First-principles data

Within MS-PBEl, He (helium) in P63/mmc, #194 is found to have a calculated energy band gap of 18.81 eV. Within r²SCANh, Mg4MnSe4Te in I-4, #82 is found to have a calculated energy band gap of 3.19 eV.